Computed values

compound, symmetry, system, theory, remark, result
Mo(110) with half a monolayer of O adsorbed at three-fold hollows in a (2×1) pattern, -, "Ta atom (bonded to 5 Cl, and to O of the surface) of intact adsorbed TaCl5, coverage 0.89 per nm²", PBEsol ΔSCF on r2SCAN+rVV10 geometries, "its lab check passed, but had no case like this; its calibration, in a metal, may not carry over; at best metastable, as a reacted form is lower; less sure for a transition metal in a compound", binding energy Eb of the tantalum 4f7/2 level with respect to the Fermi energy after calibration to one experimental line 24.93 eV
isolated neutral Fe–Ga diatomic system, -, lowest electronic state found, scalar-relativistic r2SCAN, -, energy gap between the two lowest electronic configurations found at 0.3 Å 0.52 eV; energy gap between the two lowest electronic configurations found at 0.8 Å 0.81 eV; energy gap between the two lowest electronic configurations found at 0.9 Å 0.44 eV; energy gap between the two lowest electronic configurations found at 1 Å 0.50 eV; energy gap between the two lowest electronic configurations found at 1.1 Å 0.77 eV; energy gap between the two lowest electronic configurations found at 1.2 Å 0.34 eV
gaseous BCl3(PH3), -, name: trichloro(phosphine)boron, ωB97M-V//ωB97X-D3(BJ), -, excess-electron orbital weight outside the occupied free-atom shells (relaxed anion) 13 %; root-mean-square orbital radius r_rms of the excess electron (relaxed anion) 2.1 angstrom
O vacancy in the vicinity of the a-InGaZnO₄/a-SiO₂ interface, -, "1.2 Å into the amorphous InGaZnO4 from interface 2, at a site bonded to 3 In", DFT-HSE06, one site in one model; one charge is only metastable; the glass itself may hold the carrier; not converged with the cell's size; an unsure charge correction; this method missed its lab check, "ε(0/-2) − E_VBM, a-InGaZnO₄ 3.05 eV; (0/-2) charge transition level below the CBM of amorphous InGaZnO₄ -0.43 eV; ε(0/-2) − E_VBM, a-SiO₂ 4.21 eV; (0/-2) charge transition level below the CBM of amorphous SiO₂ 3.26 eV"
aqueous-phase conversion of H₂SO₄ and W(O)₂(OH)(OW(O)₂(OH)) to W(O)₂(OH)(OS(O)₂(OH)) and W(O)₂(OH)₂, -, "undissociated molecules at 1 mol/L in pure water, no explicit solvent", r2SCAN-D4/SMD//B3LYP-D4, checked against only a few measurements, change in Gibbs energy on reaction at 25 °C 27.9 kJ/mol
gas-phase dissociative electron attachment e⁻ + Mo(vinyl)F5 → MoF5 + C2H3⁻, -, -, ωB97M-V//ωB97X-D3(BJ), not checked against measurements, thermochemical onset at 0 K 0.58 eV
fragmentation of a free VS molecule into atomic vanadium and the S⁻ anion upon electron capture, -, -, r2SCAN-D4//ωB97X-D3(BJ), not checked against measurements; a ground state's spin is unsure, thermochemical onset at 0 K 3.02 eV
zinc indium gallium oxide (ZnInGaO₄), R3m, "Al_Ga center, ordered model, neutral, 1e20 defects/cm³", HSE06 (partly with r2SCAN force constants) + T-matrix and Boltzmann transport, "the same calculation in r2SCAN missed its lab check; the real, disordered material conducts heat much less well", "average phonon-defect relaxation rate 1/τ at 0.5 THz, mass mismatch only 0.0020 ns⁻¹; average phonon-defect relaxation rate 1/τ at 1 THz, mass mismatch only 0.030 ns⁻¹; average phonon-defect relaxation rate 1/τ at 1.5 THz, mass mismatch only 0.15 ns⁻¹; average phonon-defect relaxation rate 1/τ at 2 THz, mass mismatch only 0.42 ns⁻¹; average phonon-defect relaxation rate 1/τ at 3 THz, mass mismatch only 0.63 ns⁻¹; average phonon-defect relaxation rate 1/τ at 4 THz, mass mismatch only 2.8 ns⁻¹"
dissociative ionization of gaseous HfHF₂ into HfF₂ + H⁺ + 2 e⁻ by electron impact, -, -, CCSD(T)//ωB97X-D3(BJ), not checked against measurements; the spin-orbit correction may lower a closed shell slightly too much, thermochemical onset at 0 K 16.40 eV
the aqueous cleavage of the Si-O bond of Si(OH)3-OH by water (helped by H3PO4), -, "3 further explicit waters, etchant at 1 mol/L, associative path", ωB97M-V/SMD//B3LYP-D4, this method missed its lab check; the change with temperature is unreliable, activation free energy at 80 °C (largest rise from the reactants or any earlier minimum) 90.7 kJ/mol; log10 of the pseudo-first-order Eyring rate constant per bond in s⁻¹ at 80 °C and 1 mol/L etchant -0.6; activation free energy at 160 °C (largest rise from the reactants or any earlier minimum) 108.3 kJ/mol; log10 of the pseudo-first-order Eyring rate constant per bond in s⁻¹ at 160 °C and 1 mol/L etchant -0.1
amorphous TiO2 with 4.1 OH per nm², -, "MoCl5 adsorbed on a full inhibitor layer of acetic acid (bound by AcOH + OH* → C2H3O2* + H2O; 4.1 per nm²), 1.46 nm² cell", rev-vdW-DF2//r2SCAN+rVV10, not checked against measurements; one patch of a glass that a learned potential made, molecular ΔE_ads (negative for binding) -0.93 eV
C40 MoSi₂, -, Sb_Si center, DD-RSH-CAM + a hydrogenic model with r2SCAN's band mass, an unsure finite-size correction; this method missed its lab check, trap level Et − Ev (+1/0) 0.36 eV; trap depth Ec − Et (+1/0) 0.00 eV